[r2SCAN+rVV10] NdPtAl3 in I4mm, no. 107: density ρ = 7.10 g/cm³, formation energy ΔEcp relative to the most competing phases = 7 meV per atom, DOS at the Fermi level = 0.43 per eV per atom
[r²SCAN] Mo3NiB3 in Cmcm, no. 63: density ρ = 8.78 g/cm³, formation energy ΔEcp relative to the most competing phases = -3 meV per atom, cohesive energy (E_coh) = 6.24 eV per atom, DOS at the Fermi level = 0.35 per eV per atom
[r2SCAN+rVV10] Sm4AlSe2 in Cmcm, no. 63: density ρ = 6.66 g/cm³, formation energy ΔEcp relative to the most competing phases = 41 meV per atom, DOS at the Fermi level = 0.64 per eV per atom
[r²SCAN] β-barium borate: density ρ = 3.83 g/cm³, formation energy ΔEcp relative to the most competing phases = 8 meV per atom, cohesive energy (E_coh) = 6.58 eV per atom; vs measured: density = 3.85 g/cm³ (β, calculated from X-ray cell, X-ray diffraction)
[r²SCAN] Y2Rh2Au in Cmmm, no. 65: density ρ = 9.25 g/cm³, formation energy ΔEcp relative to the most competing phases = 62 meV per atom, cohesive energy (E_coh) = 5.31 eV per atom, DOS at the Fermi level = 0.45 per eV per atom
[r²SCAN] Cs3OCl in P6_3/mmc, no. 194: density ρ = 4.11 g/cm³, formation energy ΔEcp relative to the most competing phases = 13 meV per atom, cohesive energy (E_coh) = 2.82 eV per atom
[r2SCAN+rVV10] TlBi2F7 in P2_1/c, no. 14: density ρ = 7.85 g/cm³, cohesive energy (E_coh) = 3.85 eV per atom
[r2SCAN+U] Mo13O33 in P1, no. 1: density ρ = 4.77 g/cm³, formation energy ΔEcp relative to the most competing phases = 45 meV per atom
[r²SCAN] TiTa4 in C2/m: density ρ = 14.35 g/cm³, formation energy ΔEcp relative to the most competing phases = 45 meV per atom, cohesive energy (E_coh) = 7.26 eV per atom, DOS at the Fermi level = 1.47 per eV per atom
[r²SCAN] CuCd2InSe4 in I-42m, no. 121: density ρ = 5.60 g/cm³, formation energy ΔEcp relative to the most competing phases = 9 meV per atom, cohesive energy (E_coh) = 2.97 eV per atom
[r2SCAN+rVV10] TmMgZn in P-62m, no. 189: density ρ = 6.69 g/cm³, DOS at the Fermi level = 0.64 per eV per atom
[r²SCAN] Ti6CN3 in P21/m: density ρ = 5.09 g/cm³, formation energy ΔEcp relative to the most competing phases = 108 meV per atom, cohesive energy (E_coh) = 6.40 eV per atom, DOS at the Fermi level = 0.40 per eV per atom
[r²SCAN] SrPb2SnTe4 in P4/mmm: density ρ = 6.69 g/cm³, formation energy ΔEcp relative to the most competing phases = 17 meV per atom, cohesive energy (E_coh) = 3.28 eV per atom
[r²SCAN] Cu12SnVAs2S16 in I-42m: density ρ = 4.53 g/cm³, formation energy ΔEcp relative to the most competing phases = 44 meV per atom, cohesive energy (E_coh) = 3.76 eV per atom, DOS at the Fermi level = 0.36 per eV per atom
[r²SCAN] Mg7Pt2Au2 in Imm2, no. 44: density ρ = 7.93 g/cm³, formation energy ΔEcp relative to the most competing phases = 14 meV per atom, cohesive energy (E_coh) = 3.39 eV per atom, DOS at the Fermi level = 0.30 per eV per atom
[r²SCAN] NbNiAl in Amm2: density ρ = 7.02 g/cm³, formation energy ΔEcp relative to the most competing phases = 34 meV per atom, cohesive energy (E_coh) = 5.36 eV per atom, DOS at the Fermi level = 0.76 per eV per atom